Computed values

* InGaZnO4 (amorphous, quench rate = 270 K/ps), Ga atom (neighbours O at 1.84, 1.86, 2.09 and 2.16 Å; H at 1.66 Å; nearest metal In at 3.03 Å; 1.66 Å from the defect) at an O vacancy holding one H (charge +1; as H on metal; the missing O was bonded to 2 In and 1 Ga; nearest metals Ga at 1.9 Å, In at 2.3 Å, In at 2.6 Å, Zn at 2.8 Å and In at 3.1 Å): LAK ΔSCF on r2SCAN geometries (remark: not checked against measurements; a learned potential made the glass; without the cell's charged background, about 0.2 eV higher per unit of positive charge) ΔBE(Ga 2p) relative to the Ga mean in the defect-free film 0.57 eV
* amorphous In-Ga-Zn-O (In:Ga:Zn = 1:2:1), Ga atom (neighbours O at 1.81, 1.85, 1.89 and 1.90 Å; nearest metal Zn at 3.04 Å; 3.02 Å from the defect) at interstitial H (charge +1; as a hydroxyl; nearest metals Zn at 2.3 Å, Ga at 2.5 Å, In at 2.7 Å, Zn at 2.8 Å and Ga at 3.0 Å): r2SCAN ΔSCF (remark: not checked against measurements; a learned potential made the glass; includes a lasting rearrangement of the glass; without the cell's charged background, about 0.2 eV higher per unit of positive charge) ΔBE(Ga 2p) relative to the Ga mean in the defect-free film -0.23 eV
* amorphous In-Ga-Zn-O (In:Ga:Zn = 1:4:1), Ga atom (with a share of the trapped electrons; neighbours O at 1.86 and 1.94 Å; H at 2.15 Å; nearest metal Zn at 2.40 Å; 2.15 Å from the defect) at an O vacancy holding one H (charge -1; as H on metal; the missing O was bonded to 3 Ga; nearest metals Ga at 1.8 Å, Ga at 2.2 Å, Ga at 2.4 Å, Ga at 2.8 Å and Zn at 3.2 Å): r2SCAN ΔSCF (remark: not checked against measurements; a learned potential made the glass; it may ionize in a larger cell; metals trap two of the electrons, and in HSE06 such forms are almost never as stable as charge +1; without the cell's charged background, about 0.2 eV higher per unit of positive charge) ΔBE(Ga 2p) relative to the Ga mean in the defect-free film -0.80 eV
* amorphous In-Ga-Zn oxide (In:Ga:Zn = 2:1:2), Ga atom (neighbours O at 1.84, 1.88, 1.95, 1.97 and 2.09 Å; nearest metal Zn at 2.96 Å), defect-free, quenched sample 4: LAK ΔSCF on r2SCAN geometries (remark: not checked against measurements; a learned potential made the glass) ΔBE(Ga 2p) relative to the Ga mean in the defect-free film -0.09 eV
* GaN, P_N–P_N pair, charge +2, atom: Ga with 2 N at 1.85 Å, 2 P at 2.26 Å and 1 Ga at 2.71 Å, 2.3 Å from the defect: PBEsol ΔSCF on r2SCAN geometries (remark: such values missed their lab check, which had only other elements) Ga 2p BE shift vs. pristine crystal 1.24 eV
* gallium zinc oxide (amorphous, 1 Ga per 2 Zn), Ga atom (with a share of the trapped electrons; neighbours O at 1.92, 1.92 and 1.97 Å; nearest metal Zn at 2.57 Å; 1.65 Å from the defect) at an O vacancy (charge 0; the missing O was bonded to 1 Ga and 3 Zn; nearest metals Zn at 1.5 Å, Ga at 1.7 Å, Zn at 2.0 Å, Zn at 3.1 Å and Zn at 3.2 Å): LAK ΔSCF on r2SCAN geometries (remark: not checked against measurements; a learned potential made the glass) ΔBE(Ga 2p) relative to the Ga mean in the defect-free film -0.49 eV
* amorphous Ga2O3, Ga atom (with a share of the trapped electrons; neighbours O at 1.81, 1.93 and 1.95 Å; nearest metal Ga at 2.42 Å; 1.34 Å from the defect) at an O vacancy (charge 0; the missing O was bonded to 3 Ga; nearest metals Ga at 1.3 Å, Ga at 1.8 Å, Ga at 1.9 Å, Ga at 3.2 Å and Ga at 3.4 Å): LAK ΔSCF on r2SCAN geometries (remark: not checked against measurements; a learned potential made the glass; includes a lasting rearrangement of the glass) ΔBE(Ga 2p) relative to the Ga mean in the defect-free film -0.47 eV
* gallium zinc oxide (amorphous, 1 Ga per 5 Zn), Ga atom (neighbours O at 1.78, 1.81 and 1.89 Å; H at 1.66 Å; nearest metal Zn at 2.82 Å; 1.66 Å from the defect) at an O vacancy holding two H (charge 0; as two H on metals; the missing O was bonded to 2 Ga and 1 Zn; nearest metals Ga at 1.7 Å, Zn at 1.9 Å, Ga at 2.9 Å, Zn at 3.4 Å and Zn at 3.6 Å): HSE06 ΔSCF on r2SCAN geometries (remark: not checked against measurements; a learned potential made the glass; includes a lasting rearrangement of the glass) ΔBE(Ga 2p) relative to the Ga mean in the defect-free film -0.10 eV
* amorphous In-Ga-Zn-O (In:Ga:Zn = 3:1:1), Ga atom (neighbours O at 1.86, 1.87, 1.93, 1.98 and 2.05 Å; nearest metal In at 3.00 Å), defect-free, quenched sample 2: HSE06 ΔSCF on r2SCAN geometries (remark: not checked against measurements; a learned potential made the glass) ΔBE(Ga 2p) relative to the Ga mean in the defect-free film -0.26 eV
* gallium zinc oxide (amorphous, 2 Ga per 1 Zn), Ga atom (with a share of the trapped electrons; neighbours O at 1.88, 1.92 and 1.93 Å; nearest metal Ga at 2.57 Å; 1.58 Å from the defect) at an O vacancy (charge 0; the missing O was bonded to 3 Ga; nearest metals Ga at 1.6 Å, Ga at 1.7 Å, Ga at 2.4 Å, Ga at 2.8 Å and Zn at 3.1 Å): LAK ΔSCF on r2SCAN geometries (remark: not checked against measurements; a learned potential made the glass; includes a lasting rearrangement of the glass) ΔBE(Ga 2p) relative to the Ga mean in the defect-free film -1.22 eV
* epitaxial Al0.25Ga0.75N on GaN(0001) with no misfit strain relaxation, Ga atom (bonded to 4 N at 1.95 to 1.96 Å; 6.2 Å into the GaN from the interface at the Ga face (0001) of GaN) in a stack: r2SCAN ΔSCF on HSE06 geometries (remark: atoms' shifts narrowly missed their lab check; one small model of the interface; the alloy is an ordered stand-in) Ga 2p core-level shift with respect to the mean binding energy in the GaN interior 0.00 eV
* gallium zinc oxide (amorphous, 5 Ga per 1 Zn), Ga atom (neighbours O at 1.82, 1.84, 1.85 and 1.85 Å; nearest metal Ga at 3.07 Å), defect-free, quenched sample 1: r2SCAN ΔSCF (remark: not checked against measurements; a learned potential made the glass) ΔBE(Ga 2p) relative to the Ga mean in the defect-free film 0.21 eV
* amorphous In-Ga-Zn-O (In:Ga:Zn = 1:3:2), Ga atom (with a share of the trapped electrons; neighbours O at 1.85, 1.89 and 1.92 Å; nearest metal Ga at 2.51 Å; 1.54 Å from the defect) at an O vacancy (charge 0; the missing O was bonded to 1 In and 2 Ga; nearest metals Ga at 1.5 Å, Ga at 1.6 Å, In at 2.7 Å, Zn at 3.3 Å and In at 3.5 Å): LAK ΔSCF on r2SCAN geometries (remark: not checked against measurements; a learned potential made the glass) ΔBE(Ga 2p) relative to the Ga mean in the defect-free film -0.33 eV
* Si, Bi_Si–Ga_Si pair, charge 0, atom: Ga with 3 Si at 2.36 Å and 1 Bi at 2.67 Å, part of the defect: HSE06 ΔSCF on r2SCAN geometries (remark: such values missed their lab check, which had only other elements; one k-point can split like atoms by about 0.3 eV) Ga 2p core-level shift with respect to Ga_Si in the -1 charge state 0.69 eV
* amorphous HfO2 on an amorphous InGa3Zn2O8 substrate, Ga atom (bonded to 5 O at 1.83 to 2.11 Å; 2.2 Å from the defect's centre; 2.5 Å into the amorphous InGa3Zn2O8 from the interface) at an O vacancy (charge +2; 2.5 Å into the amorphous InGa3Zn2O8 from the interface) in a stack: PBEsol ΔSCF on HSE06 geometries (remark: atoms' shifts narrowly missed their lab check; one small model of the interface; includes a wider rearrangement of the stack) Ga 2p CLS vs. the same atom with the defect absent 0.73 eV, Ga 2p initial-state shift referenced to the same atom without the defect 0.81 eV, final-state contribution to the Ga 2p core-level shift relative to the same atom without the defect -0.08 eV
* amorphous In-Ga-Zn oxide (In:Ga:Zn = 1:3:6), Ga atom (with a share of the trapped electrons; neighbours O at 1.85, 1.94 and 1.97 Å; nearest metal Ga at 2.58 Å; 1.32 Å from the defect) at an O vacancy (charge 0; the missing O was bonded to 2 Ga and 1 Zn; nearest metals Ga at 1.3 Å, Ga at 1.3 Å, Zn at 3.0 Å, Zn at 3.0 Å and Zn at 3.5 Å): r2SCAN ΔSCF (remark: not checked against measurements; a learned potential made the glass; includes a lasting rearrangement of the glass) ΔBE(Ga 2p) relative to the Ga mean in the defect-free film -0.44 eV
* amorphous In-Ga-Zn-O (In:Ga:Zn = 1:1:2), Ga atom (with a share of the trapped electrons; neighbours O at 1.86, 1.92 and 1.96 Å; nearest metal Zn at 2.57 Å; 1.54 Å from the defect) at an O vacancy (charge 0; the missing O was bonded to 1 Ga and 2 Zn; nearest metals Ga at 1.5 Å, Zn at 1.6 Å, Zn at 2.0 Å, Zn at 3.5 Å and Zn at 3.6 Å): r2SCAN ΔSCF (remark: not checked against measurements; a learned potential made the glass) ΔBE(Ga 2p) relative to the Ga mean in the defect-free film -0.22 eV
* Si3N4/GaN(1-100), Ga atom (bonded to 4 N at 1.93 to 1.99 Å; 1.7 Å into the GaN from the interface) in a stack: HSE06 ΔSCF (remark: atoms' shifts narrowly missed their lab check; one small model of the interface) Ga 2p core-level shift with respect to the mean binding energy in the GaN interior 0.19 eV
* indium gallium oxide (amorphous, 1 In per 2 Ga), Ga atom (neighbours O at 1.86, 1.87, 1.88 and 1.89 Å; nearest metal Ga at 2.91 Å; 2.47 Å from the defect) at interstitial H (charge +1; as a hydroxyl; nearest metals Ga at 2.5 Å, In at 2.6 Å, In at 2.6 Å, In at 2.9 Å and In at 2.9 Å): LAK ΔSCF on r2SCAN geometries (remark: not checked against measurements; a learned potential made the glass; includes a lasting rearrangement of the glass; without the cell's charged background, about 0.2 eV higher per unit of positive charge) ΔBE(Ga 2p) relative to the Ga mean in the defect-free film 0.40 eV
* indium gallium oxide (amorphous, 3 In per 1 Ga), metal atom (of those within 4 Å) whose 1s level changes most at interstitial H (charge +1): r2SCAN ΔSCF (remark: not checked against measurements; a learned potential made the glass; without the cell's charged background, about 0.2 eV higher per unit of positive charge; some sites aren't minima in HSE06; some sites include a lasting rearrangement of the glass) mean shift in Ga 2p core-electron binding energy (ΔCEBE) across 4 sites where the atom is gallium, measured from that element's average in the defect-free film 0.20 eV, ΔEB(Ga 2p) relative to the Ga average in the defect-free film (minimum of 4 Ga sites) -0.01 eV, Ga 2p BE shift vs. the defect-free film's Ga mean (highest of 4 sites occupied by Ga) 0.40 eV
* amorphous In-Ga-Zn-O (In:Ga:Zn = 2:1:1), Ga atom (neighbours O at 1.81, 1.84, 1.90 and 2.30 Å; H at 1.69 Å; nearest metal Zn at 2.93 Å; 1.69 Å from the defect) at interstitial H (charge -1; as H on metal; nearest metals Ga at 1.7 Å, Ga at 1.7 Å, Ga at 2.8 Å, Ga at 3.1 Å and Zn at 3.3 Å): LAK ΔSCF on r2SCAN geometries (remark: not checked against measurements; a learned potential made the glass; usually not the lowest form at this charge; without the cell's charged background, about 0.2 eV higher per unit of positive charge) ΔBE(Ga 2p) relative to the Ga mean in the defect-free film 0.06 eV
* gallium zinc oxide (amorphous, 1 Ga per 1 Zn), Ga atom (with a share of the trapped electrons; neighbours O at 1.94, 2.01 and 2.02 Å; nearest metal Zn at 2.72 Å; 1.62 Å from the defect) at an O vacancy (charge 0; the missing O was bonded to 1 Ga and 3 Zn; nearest metals Ga at 1.6 Å, Zn at 1.8 Å, Zn at 2.5 Å, Zn at 2.7 Å and Ga at 3.6 Å): r2SCAN ΔSCF (remark: not checked against measurements; a learned potential made the glass) ΔBE(Ga 2p) relative to the Ga mean in the defect-free film -0.66 eV
* SiO2/GaN (polar faces), Ga atom (bonded to 4 N at 1.88 to 2.29 Å; 2.0 Å from the defect's centre; 5.8 Å into the GaN from the interface at the N face (000-1) of GaN) at interstitial H (charge +1; 4.7 Å into the GaN from the interface at the Ga face (0001) of GaN) in a stack: PBEsol ΔSCF on HSE06 geometries (remark: atoms' shifts narrowly missed their lab check; one small model of the interface) Ga 2p CLS vs. the same atom with the defect absent 1.02 eV, Ga 2p initial-state shift referenced to the same atom without the defect 1.12 eV, final-state contribution to the Ga 2p core-level shift relative to the same atom without the defect -0.10 eV
* GaAs, Ti_Ga defect, charge +1, atom: Ga with 4 As at 2.45 to 2.49 Å, 4.0 Å from the defect: PBEsol ΔSCF on r2SCAN geometries (remark: such values missed their lab check, which had only other elements; one k-point can split like atoms by about 0.3 eV) Ga 2p BE shift vs. pristine crystal 0.23 eV
* amorphous In-Ga-Zn-O (In:Ga:Zn = 2:2:1), Ga atom (with a share of the trapped electrons; neighbours O at 1.90, 1.94 and 1.98 Å; nearest metal In at 2.64 Å; 3.4 Å from the defect) at interstitial H (charge -1; as a hydroxyl; nearest metals Zn at 2.3 Å, Ga at 2.4 Å, Ga at 2.4 Å, In at 2.8 Å and In at 2.9 Å): LAK ΔSCF on r2SCAN geometries (remark: not checked against measurements; a learned potential made the glass; it may ionize in a larger cell; metals trap two of the electrons, and in HSE06 such forms are almost never as stable as charge +1; without the cell's charged background, about 0.2 eV higher per unit of positive charge) ΔBE(Ga 2p) relative to the Ga mean in the defect-free film -0.55 eV
* HfZrO4 in Pc, Ga on Hf's site next to Si on Hf's site, polar orthorhombic phase, Hf and Zr in alternate (001) planes, charge -1, atom: Ga with 6 O at 1.93 to 2.07 Å, part of the defect: HSE06 ΔSCF on r2SCAN geometries (remark: such values missed their lab check, which had only other elements) Ga 2p core-level shift with respect to Ga_Hf in the -1 charge state -0.03 eV
* amorphous In-Ga oxide (In:Ga = 1:5), nearest metal to an H on metal at an O vacancy holding one H (charge +1): r2SCAN ΔSCF (remark: not checked against measurements; a learned potential made the glass; without the cell's charged background, about 0.2 eV higher per unit of positive charge; some sites include a lasting rearrangement of the glass) mean shift in Ga 2p core-electron binding energy (ΔCEBE) across 6 sites where the atom is gallium, measured from that element's average in the defect-free film 0.14 eV, ΔEB(Ga 2p) relative to the Ga average in the defect-free film (minimum of 6 Ga sites) -0.30 eV, Ga 2p BE shift vs. the defect-free film's Ga mean (highest of 6 sites occupied by Ga) 0.48 eV, mean Ga 2p binding-energy shift of the 3 sites coordinated by 3 O and 1 H, referenced to the mean for Ga in the defect-free film 0.09 eV, mean Ga 2p binding-energy shift of the 3 sites coordinated by 4 O and 1 H, referenced to the mean for Ga in the defect-free film 0.19 eV
* indium gallium oxide (amorphous, 1 In per 1 Ga), Ga atom (neighbours O at 1.81, 1.87, 1.99 and 2.08 Å; H at 1.59 Å; nearest metal Ga at 3.04 Å; 1.58 Å from the defect) at an O vacancy holding one H (charge -1; as H on metal; the missing O was bonded to 3 In and 1 Ga; nearest metals Ga at 1.7 Å, In at 1.8 Å, In at 2.5 Å, Ga at 3.6 Å and Ga at 3.7 Å): r2SCAN ΔSCF (remark: not checked against measurements; a learned potential made the glass; metals trap two of the electrons, and in HSE06 such forms are almost never as stable as charge +1; without the cell's charged background, about 0.2 eV higher per unit of positive charge) ΔBE(Ga 2p) relative to the Ga mean in the defect-free film -0.16 eV